{"compound": "tetragonal Pb2TmNa", "space_group": "P4/mmm", "method": "PBEsol, fully quasi-harmonic", "fully quasi-harmonic average linear thermal expansivity at 300 K using the PBEsol functional [10⁻⁶/K]": 29.0}
{"compound": "tetragonal PdLi3H3", "space_group": "P4/mmm", "method": "r2SCAN", "formation enthalpy [eV atom⁻¹]": -0.46}
{"compound": "Dion–Jacobson layered perovskite Ta3Ba2CsO10", "method": "HSE06", "calculated E_g [eV]": 3.41}
{"compound": "hexagonal CrTa2B6", "space_group": "P6/mmm", "system": "wavelength: 633, thickness: 10", "method": "PBEsol", "colour coordinate b*": 4, "CIE 1976 a,b chroma": 5, "solar-weighted absorptance of a planar surface [%]": 35, "luminous transmittance in daylight (10 nm film) [%]": 24, "bandwidth of hyperbolic dispersion [eV]": 0.00, "633 nm reflectivity contrast between light polarizations [points]": 6}
{"compound": "monoclinic AgLa2SBr5", "space_group": "Cm", "method": "r2SCAN", "calculated E_g [eV]": 2.82}
{"compound": "tetragonal In4AuLi", "space_group": "P4/nbm", "method": "r2SCAN", "solar-weighted absorptance of a planar surface [%]": 18, "plasmonic figure of merit −ε′/ε″ at 300 nm": 2.04, "reflectance at 300 nm [%]": 76, "luminous transmittance in daylight (10 nm film) [%]": 16}
{"compound": "hexagonal Sn3Ra", "space_group": "P63/mmc", "method": "r2SCAN, from the Fermi surface", "average unscreened plasma frequency [eV]": 5.04}
{"compound": "hexagonal Sc3BiY2O9", "space_group": "P63cm", "system": "temperature: 300", "method": "r2SCAN", "lattice thermal conductivity along the most conductive direction at 300 K (BTE, r2SCAN) [W/mK]": 5.90, "lattice contribution to the thermal conductivity at 300 K (directional average, single isotope per element, r2SCAN + BTE) [W/mK]": 5.68, "4-phonon to total scattering rate ratio for heat-carrying modes (phonon BTE, r2SCAN, 300 K) [%]": 6, "mean free path above which phonons carry half of the heat at 300 K (Boltzmann transport, r²SCAN) [nm]": 81.6}
{"compound": "rhombohedral ScRbTe2", "space_group": "R-3m", "method": "r2SCAN+rVV10", "mean atomic volume [Å³ per atom]": 33.6}
{"compound": "orthorhombic Sc2Pb2O5", "space_group": "Pbam", "method": "r2SCAN", "mean atomic volume [Å³ per atom]": 14.8}
{"compound": "AgTe", "space_group": "Pnma", "method": "r2SCAN+rVV10", "crystallographic density D_x [g/cm3]": 7.55, "decomposition energy (negative if stable) [meV atom⁻¹]": 8, "atomization energy per atom [eV atom⁻¹]": 2.89, "measured": "density = 7.51 g/cm³ (empressite, 298 K)"}
{"compound": "orthorhombic AuAgRa2", "space_group": "Amm2", "method": "PBEsol with the coupling to phonons", "Sommerfeld coefficient [mJ/(mol K²)]": 8.05}
{"compound": "NaTaNbSe4", "space_group": "P3m1", "method": "optB86b-vdW", "formation enthalpy [eV atom⁻¹]": -0.92}
{"compound": "triclinic Tl2Se3P2F12", "space_group": "P-1", "method": "r2SCAN+rVV10", "magnetic moment [Bohr magnetons per atom]": 0.00}
{"compound": "tetragonal Hf2SiAs3", "space_group": "P-4m2", "method": "PBEsol", "resistivity of a square wire of width 8 nm at 300 K [μΩ cm]": 43.4}
{"compound": "orthorhombic VNbB4", "space_group": "Immm", "method": "PBEsol", "magnetic moment [Bohr magnetons per atom]": 0.00}